The etch step (*Si)2(*SiH)SiH + NF2(g) → (*Si)2(*SiH)Si• + NHF2(g) (NF2• taking H) on hydrogen-passivated Si(100)-2×1 surface with one hydrogen atom on each dimer atom (1.18 nm² surface cell) was studied in r²SCAN+rVV10 (remark: its k-points omit Γ, so the gap may be too wide), where its slab HOMO energy vs. vacuum before the reaction step equals -5.25 eV, its slab LUMO energy vs. vacuum before the reaction step equals -3.56 eV and its E_HOMO of the reacted slab (E_vac = 0, any gas product removed) equals -5.09 eV.
Within r²SCAN+rVV10, the etch step (*Ge)2(*GeCl)GeCl + HF(g) → (*Ge)2(*GeCl)GeF + HCl(g) (HF replacing Cl) on Ge(100)-(2×1), with one Cl on each dimer atom (1.28 nm² cell) (remark: its k-points omit Γ, so the gap may be too wide) is found to have a slab HOMO energy vs. vacuum before the reaction step of -6.41 eV, a slab LUMO energy vs. vacuum before the reaction step of -5.10 eV and an E_HOMO of the reacted slab (E_vac = 0, any gas product removed) of -6.49 eV.
Within r²SCAN+rVV10, a full inhibitor layer of 1,3-diisopropylimidazol-2-ylidene (bound by IiPr + H* → C9H17N2*) on amorphous SiO2 with 4.1 OH per nm² (1.45 nm² cell, 0.7 molecules per nm²) (remark: one more molecule would fit; one patch of a glass that a learned potential made; the slab has a lower form) is found to have an E_HOMO − E_vac of the slab of -6.34 eV and a lowest unoccupied eigenvalue of the slab, aligned to the vacuum level of -1.49 eV.
The reaction O-H* + AlMe2(OiPr) → O-AlMe2* + iPrOH (first ligand exchange) on hydroxylated α-Al2O3(0001), with 15.3 bridging OH per nm² (1.37 nm² supercell) was studied in r²SCAN+rVV10, where its post-reaction HOMO level of the slab relative to E_vac (any gaseous by-product removed) equals -6.04 eV, its slab ε_LUMO referenced to the vacuum level (after the step, any evolved gas removed) equals -0.93 eV and its outward dipole moment change Δμ per cell after the reaction step, relative to the surface before it, excluding any gas-phase product equals -0.53 e Å.
Within r²SCAN+rVV10, amorphous HfO2 with an initial OH coverage of 6.7 nm⁻², after substitution of 0.8 OH/nm² by F (1.20 nm² surface cell) (remark: one patch of a glass that a learned potential made) is found to have a HOMO level of the slab relative to vacuum of -5.97 eV and a slab E_C relative to the vacuum level of -1.68 eV.
Within r²SCAN+rVV10, the etch step (*N)SiF3 + HF(g) → *NH + SiF4(g) (HF breaking the last Si-N back bond; once the site has reacted with 2 HF) on amorphous Si3N4 with 4.3 F and 4.3 NH per nm² (at the Si that starts bonded to F at 1.57, F at 1.58, F at 1.58 and N at 1.67 Å, whose 1.67 Å bond breaks, 1.16 nm² cell) (remark: its edge-sharing tetrahedra may be unusually reactive; one patch of a glass that a learned potential made; one site of one small amorphous model; the surface is metastable, as it has a lower form) is found to have an E_HOMO of the reacted slab (E_vac = 0, any gas product removed) of -5.72 eV, a position of the slab's lowest empty electronic level after the step and loss of any gaseous product (vacuum level set to zero) of -1.52 eV and a change in outward dipole moment per cell after the reaction step and removal of any gaseous product, relative to the surface before the step of 0.30 e Å.
Si0.5Ge0.5(100), with OH on each dimer's Si and H on its Ge, on alternate sides of the row (1.22 nm² supercell) was studied in HSE06-D3(BJ)//r²SCAN+rVV10 (remark: one random arrangement of the alloy), where its E_HOMO − E_vac of the slab equals -4.98 eV and its lowest unoccupied eigenvalue of the slab, aligned to the vacuum level equals -3.09 eV.
The etch step (*C)3SiF + H(g) → Si-H-C, with the radical bridging the two atoms whose bond has parted (H• breaking the Si-C back bond, from the C side) on 4H-SiC(0001):F (1 F per top Si) (0.98 nm² surface cell) was studied in r²SCAN+rVV10 (remark: on the hexagonally stacked one of this polytype's two terraces), where its slab HOMO energy vs. vacuum before the reaction step equals -8.52 eV, its slab LUMO energy vs. vacuum before the reaction step equals -5.75 eV, its E_HOMO of the reacted slab (E_vac = 0, any gas product removed) equals -6.67 eV and its position of the slab's lowest empty electronic level after the step and loss of any gaseous product (vacuum level set to zero) equals -5.80 eV.